Task: estimate the r2SCAN result for the 12 O atoms (those within 4 Å of the defect) at an O vacancy (charge 0; the missing O was bonded to 1 In and 2 Ga; nearest metals Ga at 1.4 Å, In at 1.9 Å, Ga at 2.2 Å, In at 3.6 Å and Ga at 3.7 Å) in amorphous In-Ga-O with In:Ga = 1:1 (remark: not checked against measurements; a learned potential made the glass).
Answer: site-averaged initial-state O 1s CLBE shift relative to the same sites without the defect 0.11 eV

Task: estimate the r2SCAN result for the 12 O atoms (those within 4 Å of the defect) at an O vacancy (charge 0; the missing O was bonded to 1 In and 2 Ga; nearest metals Ga at 1.5 Å, Ga at 1.7 Å, In at 2.2 Å, Ga at 3.5 Å and Ga at 3.6 Å) in amorphous In-Ga-O with In:Ga = 1:5 (remark: not checked against measurements; a learned potential made the glass).
Answer: site-averaged initial-state O 1s CLBE shift relative to the same sites without the defect 0.07 eV

Q: What does r2SCAN give for the 11 non-hydroxyl O atoms (those within 4 Å of the defect) at interstitial H (charge +1; as a hydroxyl; nearest metals Zn at 2.2 Å, Zn at 2.4 Å, Zn at 2.6 Å, Zn at 2.7 Å and In at 2.8 Å) in amorphous In-Zn-O with In:Zn = 1:5 (remark: not checked against measurements; a learned potential made the glass; without the cell's charged background, about 0.2 eV higher per unit of positive charge)?
A: The site-averaged initial-state O 1s CLBE shift relative to the same sites without the defect is 0.03 eV.

Task: estimate the r2SCAN result for the 15 O atoms (those within 4 Å of the defect) at an O vacancy with one H 2.5 Å away (charge -1; as H on metal; the missing O was bonded to 4 In; the metals nearest to the vacant site are In at 1.9 Å, In at 2.0 Å, In at 2.0 Å, In at 2.4 Å and In at 3.7 Å) in amorphous InGaZnO_x (In/Ga/Zn molar ratio 4/1/1) (remark: not checked against measurements; a learned potential made the glass; the structure isn't a minimum in HSE06; it may ionize in a larger cell; metals trap two of the electrons, and in HSE06 such forms are almost never as stable as charge +1; includes a lasting rearrangement of the glass; without the cell's charged background, about 0.2 eV higher per unit of positive charge).
Answer: site-averaged initial-state O 1s CLBE shift relative to the same sites without the defect -0.02 eV

Task: estimate the r2SCAN result for the 11 O atoms (those within 4 Å of the defect) at an O vacancy (charge 0; the missing O was bonded to 2 In and 2 Zn; nearest metals In at 1.4 Å, Zn at 1.7 Å, In at 2.6 Å, Zn at 2.7 Å and Zn at 3.0 Å) in amorphous In-Zn-O with In:Zn = 1:1 (remark: not checked against measurements; a learned potential made the glass; it may ionize in a larger cell).
Answer: site-averaged initial-state O 1s CLBE shift relative to the same sites without the defect 0.00 eV

Task: estimate the r2SCAN result for the 12 O atoms (those within 4 Å of the defect) at an O vacancy (charge +2; the missing O was bonded to 1 In, 1 Ga and 2 Zn; nearest metals Zn at 1.9 Å, Ga at 2.0 Å, Zn at 2.4 Å, In at 2.5 Å and Ga at 3.2 Å) in amorphous form of InGaZnO4 (remark: not checked against measurements; a learned potential made the glass; without the cell's charged background, about 0.2 eV higher per unit of positive charge).
Answer: site-averaged initial-state O 1s CLBE shift relative to the same sites without the defect 0.11 eV

Q: What does r2SCAN give for the 11 O atoms (those within 4 Å of the defect) at an O vacancy (charge 0; the missing O was bonded to 2 In and 1 Ga; nearest metals In at 1.5 Å, In at 1.8 Å, Ga at 2.2 Å, In at 3.6 Å and Ga at 3.7 Å) in amorphous InGaZnO_x (In/Ga/Zn molar ratio 3/2/1) (remark: not checked against measurements; a learned potential made the glass; the structure isn't a minimum in HSE06)?
A: The site-averaged initial-state O 1s CLBE shift relative to the same sites without the defect is 0.23 eV.

Task: estimate the r2SCAN result for the 11 non-hydroxyl O atoms (those within 4 Å of the defect) at interstitial H (charge +1; as a hydroxyl; nearest metals Zn at 2.3 Å, Zn at 2.5 Å, In at 2.8 Å, In at 2.8 Å and In at 3.0 Å) in amorphous In-Zn-O with In:Zn = 1:3 (remark: not checked against measurements; a learned potential made the glass; includes a lasting rearrangement of the glass; without the cell's charged background, about 0.2 eV higher per unit of positive charge).
Answer: site-averaged initial-state O 1s CLBE shift relative to the same sites without the defect 0.02 eV

Q: What does r2SCAN give for the 11 O atoms (those within 4 Å of the defect) at an O vacancy (charge 0; the missing O was bonded to 2 Ga and 1 Zn; nearest metals Ga at 1.5 Å, Ga at 1.7 Å, Zn at 2.5 Å, Ga at 3.5 Å and Ga at 3.8 Å) in amorphous Ga-Zn-O with Ga:Zn = 1:1 (remark: not checked against measurements; a learned potential made the glass)?
A: The site-averaged initial-state O 1s CLBE shift relative to the same sites without the defect is 0.03 eV.

Task: estimate the r2SCAN result for the 9 non-hydroxyl O atoms (those within 4 Å of the defect) at interstitial H (charge -1; as a hydroxyl; nearest metals In at 2.3 Å, Zn at 2.4 Å, In at 2.5 Å, In at 2.7 Å and In at 2.9 Å) in amorphous InGaZnO_x (In/Ga/Zn molar ratio 10/1/1) (remark: not checked against measurements; a learned potential made the glass; it may ionize in a larger cell; metals trap two of the electrons, and in HSE06 such forms are almost never as stable as charge +1; includes a lasting rearrangement of the glass; without the cell's charged background, about 0.2 eV higher per unit of positive charge).
Answer: site-averaged initial-state O 1s CLBE shift relative to the same sites without the defect -0.06 eV

Q: What does r2SCAN give for the 14 O atoms (those within 4 Å of the defect) at interstitial H (charge -1; as H on metal; nearest metals Ga at 1.6 Å, Zn at 1.8 Å, Ga at 3.0 Å, Ga at 3.1 Å and Ga at 3.2 Å) in amorphous Ga-Zn-O with Ga:Zn = 2:1 (remark: not checked against measurements; a learned potential made the glass; usually not the lowest form at this charge; includes a lasting rearrangement of the glass; without the cell's charged background, about 0.2 eV higher per unit of positive charge)?
A: The site-averaged initial-state O 1s CLBE shift relative to the same sites without the defect is -0.10 eV.

Q: What does r2SCAN give for the 12 O atoms (those within 4 Å of the defect) at an O vacancy (charge +2; the missing O was bonded to 3 In and 1 Ga; nearest metals In at 2.1 Å, Ga at 2.4 Å, In at 2.5 Å, In at 2.7 Å and Ga at 3.3 Å) in amorphous In-Ga-O with In:Ga = 3:1 (remark: not checked against measurements; a learned potential made the glass; without the cell's charged background, about 0.2 eV higher per unit of positive charge)?
A: The site-averaged initial-state O 1s CLBE shift relative to the same sites without the defect is 0.16 eV.